Computed values

[PBEsol] LaAgPdIn [R3m, No. 160]: density of electronic states g(E) within roughly 0.2 eV on either side of the Fermi level = 0.731 states/eV per atom, mean carrier speed at the Fermi energy = 4.321 10⁵ m/s, arithmetic mean of the Voigt and Reuss shear moduli = 25.64 GPa, E_VRH = 68.45 GPa, elastic stiffness coefficient c11 = 123.5 GPa, elastic stiffness coefficient c12 = 76.83 GPa
[r²SCAN] TaCoNi [Imma]: ρ = 13.26 g/cc, mean nearest-neighbour (NN) spacing = 2.485 angstrom, lattice parameter along the a axis = 4.677 angstrom, cell parameter along the b axis = 4.772 angstrom, lattice parameter c = 6.700 angstrom, mean nearest-neighbour (NN) distance of cobalt for a coordination number of 6 = 2.372 angstrom
[PET-OMat-S (machine-learned potential)] Pt7Ag [Fm-3m, No. 225]: ΔHf = 0.0 eV per atom
[PET-OMat-S (machine-learned potential)] Ba2Ga3Si3In2 [C2]: polycrystalline transverse sound velocity = 1.705 km/s, Debye temperature from elastic wave velocities = 195.9 K
[r²SCAN] antiperovskite Ni3ZnC: min. optical phonon freq. at Γ (imag. as negative) = 149.6 cm^-1
[optB88-vdW] LaNi5Al2 [I4/mmm, No. 139] (remark: doubtful: it includes the strain energy of another functional's geometry): ΔHf = -0.4 eV per atom
[TPSSh] HfAuIn [F-43m]: computed band gap Eg = 0.6 eV
[r²SCAN] InGaP2 [P3m1], at 1.5 GPa: volume = 23 Å3/atom
[LDA] Cu2Al2SeS3 [C2, No. 5], +2% uniaxial strain along [010]: computed lowest direct band-gap energy E_dir = 1.501 eV
[r²SCAN] NiAuBi2 [P-3m1]: density of electronic states g(E) within roughly 0.2 eV on either side of the Fermi level = 0.458 states/eV per atom
[vdW-DF2] CdInPS [R3m, No. 160]: volume = 28 Å3/atom
[MACE-MPA-0+D3(BJ) (machine-learned potential)] K5AuP2 [R-3m, No. 166]: bulk modulus K = 25 GPa
[PBEsol] InBiO4 [P2/c, No. 13], +3% biaxial strain in the (001) plane, other dimensions held (remark: without LO-TO splitting): highest-frequency Γ mode without LO–TO splitting = 582 cm^-1
[PBEsol] Y2Rh4Al3Ga [Amm2, No. 38]: ΔHf = -0.8 eV per atom
[HSE06] VCrB2 [Amm2, No. 38]: min. optical phonon freq. at Γ (imag. as negative) = 276.8 cm^-1
[HISS] ordered Cd0.5Hg0.5S [P-4m2, No. 115], 2 + 2 superlattice: computed band gap Eg = 1.6 eV